Simulation summary

formula & symmetry & theory & remark & result \\
\hline
NaPuSn$_{2}$Cl$_{8}$ & P$\bar{1}$, no. 2 & r2SCAN+U & - & n(Cl 3p) per atom summed over filled states 5.4; chlorine 3p band centre (filled states only, valence band top at zero) -2.63 eV \\
Ti2Ni2SnSb & R3m & r²SCAN & - & reflectivity (450 nm) 53 %; reflectivity (550 nm) 51 %; reflectivity (633 nm) 50 %; reflectivity (650 nm) 49 % \\
Ba2Pd3In5 & Ibam & r²SCAN & - & resistivity–mean free path product along the worst axis 33.0 ×10⁻¹⁶ Ω m² \\
SrPdGaSi$_{2}$ & I$\bar{4}$m2, no. 119 & r²SCAN & metallic, and in good metals electrons carry most of the heat & B/G 2.11; longitudinal acoustic velocity 5.09 km/s; shear-wave speed c$_{s}$ 2.74 km/s; average acoustic velocity 3.06 km/s; Debye temperature 344 K; minimum lattice thermal conductivity 0.84 W/m-K \\
Cu2SbF8 & C2/m & HSE06 & - & calculated single-spin-channel band gap 3.40 eV \\
CdV$_{3}$O$_{7}$ & Pnma, no. 62 & HSE06 & - & maximum absolute local magnetic moment on V (atomic-sphere integration) 0.71 μ_B \\
MgTa$_{2}$B$_{6}$ & P6/mmm, no. 191 & r²SCAN & - & B–B nearest-neighbor distance 1.76 Å; Mg–B nearest-neighbor distance 2.43 Å; Ta–B nearest-neighbor distance 2.44 Å \\
CoPd$_{5}$Cu$_{6}$ & Immm, no. 71 & r²SCAN & - & cell volume per atom 13.0 Å³/atom \\
Co3Ni2Rh & Fddd & r²SCAN & - & average volume of cobalt atoms by Bader partitioning 10.5 Å3; average volume of nickel atoms by Bader partitioning 10.9 Å3; average volume of rhodium atoms by Bader partitioning 14.7 Å3 \\
Y$_{2}$MnFeO$_{6}$ & P2$_{1}$/c, no. 14 & r2SCAN+U shifted to the HSE06 gap & - & principal index of refraction at λ = 589 nm with vibration direction 62° from c 2.25; real part of the refractive index for E ∥ b at 589 nm 2.33; RI at 589 nm (vibration direction 27° from a) 2.36 \\
La$_{3}$PtBi & Cmcm, no. 63 & r2SCAN+rVV10 & - & calculated band gap 0.00 eV \\
YOsPO & P4/nmm, no. 129 & r²SCAN & - & mean interband ε″ (800–2500 nm) 3.5 \\